Calculations on O₂Sn (space group P6₂22) (at the lattice parameters of TiO₂) with mBJ yield an electron effective mass of 0.52 electron masses. In experiments on unstrained O2Sn (P42/mnm), the electron mass is 0.3 m_e (density-of-states).